Simulation summary

* terbium-doped ZrO2 in the polar Pca2_1 phase, Tb on 18.8% of cation sites with compensating V_O on 4.69% of O sites, zero stress, one Zr26Tb6O61 SQS supercell, coherent switching path through the t-phase: HSE06 on r2SCAN+rVV10 geometries (remark: not checked against measurements; the polar phase is strongly distorted; a more distorted form of the stress-free polar phase is lower; the tetragonal structure is distorted; the reversed state isn't stable) barrier to reach the tetragonal phase 4.7 meV per formula unit
* barium-doped ZrO2 in the polar Pca2_1 phase, Ba on 6.25% of cation sites with compensating V_O on 3.12% of O sites, (111) thin film, in-plane biaxial strain +2%, one Zr30Ba2O62 quasirandom supercell, homogeneous ferroelectric switching with the path passing through the tetragonal polymorph: r2SCAN+rVV10 (remark: not checked against measurements; the polar phase is strongly distorted; the tetragonal structure is distorted; the reversed state isn't stable) barrier to reach the tetragonal phase 16.1 meV per formula unit
* polar orthorhombic (Pca21) Hf0.5Zr0.5O2 with Na on 6.25% of the cation sites and compensating vacancies on 4.69% of the O sites, stress-free, one quasi-random Hf15Zr15Na2O61 cell, uniform polarization reversal through the tetragonal structure: r2SCAN+rVV10 (remark: not checked against measurements; the tetragonal structure is distorted; the reversed state isn't stable) barrier to reach the tetragonal phase 5.2 meV per formula unit
* Pca2₁ HfO2 with 12.5% Y on cation sites and compensating vacancies on 3.12% of O sites, dopants filling adjacent cation planes perpendicular to the b axis in turn, zero stress, Hf28Y4O62 supercell, homogeneous polarization switching via the tetragonal phase: r2SCAN+rVV10 (remark: not checked against measurements; the tetragonal structure is distorted; the reversed state isn't stable) barrier to reach the tetragonal phase 61.3 meV per formula unit
* polar orthorhombic (Pca21) ZrO2 with Al on 12.5% of the cation sites and compensating vacancies on 3.12% of the O sites, (001) film at -2% biaxial strain, one quasi-random Zr28Al4O62 cell, uniform polarization reversal through the tetragonal structure: HSE06 on r2SCAN+rVV10 geometries (remark: not checked against measurements; the polar phase is strongly distorted; the reversed state isn't stable) barrier to reach the tetragonal phase 8.6 meV per formula unit